HSE predicts that scandium pyrogermanate (No. 15) has a computed band gap Eg of 5.5 eV. HSE gives AcMgGeH (No. 187) a computed Eg (direct) of 1.00 eV, a crystallographic density Dx of 6.63 g/cc and a formation energy with respect to competing phases of -78 meV/atom. r²SCAN predicts that Sr2SnB6S12 (No. 148) has a crystallographic density Dx of 2.70 g/cc, a formation energy with respect to competing phases of 16 meV/atom and a cohesive energy of the solid of 4.67 eV/atom. r²SCAN gives CsRh2In9 (P6/mmm) a total magnetic moment per atom of 0.0 μB/atom. r²SCAN gives Ti4GaAlN2 (No. 187) a ΔHf of -1.3 eV/atom. r²SCAN gives Rb3GeO3 (No. 12) a total magnetic moment per atom of 0.0 μB/atom. r²SCAN gives olivine-type NaYGeO4 an atomic volume of 14 Å^3/atom. r²SCAN gives LiRhO3 (No. 161) a maximum magnetic moment on an individual atom of 0.80 Bohr magnetons, a saturation magnetization of 0.48 T, a spin polarization ratio at the Fermi energy (absolute value) of 59 % and an energy change from FM to the most stable non-FM ordering of 34.6 meV per magnetic atom. anisotropic Eliashberg theory in PBEsol predicts that Nb3H (No. 119) has an anisotropic Eliashberg Tc of 3.6 K. HSE gives Ge7Si (P-43m) a computed band gap Eg of 0.9 eV. r2SCAN+rVV10 predicts that rhodium oxyhydroxide (No. 160) has a ΔHf of -1.0 eV/atom. Measurements on CoSbSe (marcasite type, Pnnm) find a density of 7.68 g/cm³ (298 K, X-ray density). r2SCAN+rVV10 gives CoSbSe (No. 31) a crystallographic density Dx of 7.84 g/cc, a formation energy with respect to competing phases of -63 meV/atom, a cohesive energy of the solid of 3.82 eV/atom and an electronic density of states at the Fermi level N(EF) of 0.12 per eV per atom.